{"formula": "half-Heusler TiPtGe", "sg": "F-43m", "case": "-1% biaxial strain in the (111) plane", "xc": "DFT (LDA)", "remark": "doubtful: it includes the strain energy of another functional's geometry", "energy relative to the unstrained cell [meV/atom]": -1.422}
{"formula": "Bi2FeAlO6", "sg": "R3", "case": "+3% uniaxial strain along [0001], other dimensions held", "xc": "MACE-MPA-0 (machine-learned potential)", "energy relative to the unstrained cell [meV/atom]": 5.400, "uniaxial stress, positive in tension [GPa]": 4.468}
{"formula": "Cs2LiAsI6", "sg": "P4/mmm", "case": "+3% biaxial strain in the (001) plane, other dimensions held", "xc": "PET-MAD-S 1.6 (machine-learned potential)", "energy relative to the unstrained cell [meV/atom]": 8.439, "mean in-plane stress, positive in tension [GPa]": 1.070}
{"formula": "ordered SnSe₀.₅Te₀.₅", "sg": "Amm2", "case": "(001) in-plane biaxial strain of +3%, no out-of-plane cell relaxation", "xc": "DFT (LDA)", "energy relative to the unstrained cell [meV/atom]": 19.49, "mean in-plane stress, positive in tension [GPa]": 3.461}
{"formula": "vacancy-ordered double perovskite Cs₂TeCl₆", "case": "-1.5% uniaxial deformation along [110]", "xc": "PET-MAD-S 1.6 (machine-learned potential)", "energy relative to the unstrained cell [meV/atom]": 0.442, "uniaxial stress, positive in tension [GPa]": -0.287}
{"formula": "MnGa4", "sg": "Im-3m", "case": "-3% uniaxial strain along [110], other dimensions held", "xc": "CHGNet 0.3.0 (machine-learned potential)", "energy relative to the unstrained cell [meV/atom]": 5.694, "uniaxial stress, positive in tension [GPa]": -3.381}
{"formula": "PtNi3Al4", "sg": "R3", "case": "-1% uniaxial strain along [0001]", "xc": "DFT-PBEsol", "energy relative to the unstrained cell [meV/atom]": 0.785, "uniaxial stress, positive in tension [GPa]": -1.955}
{"formula": "InAlPSb", "sg": "Pmm2", "case": "-2% equibiaxial strain in (001)", "xc": "DFT-PBE", "energy relative to the unstrained cell [meV/atom]": 6.377, "mean in-plane stress, positive in tension [GPa]": -1.769}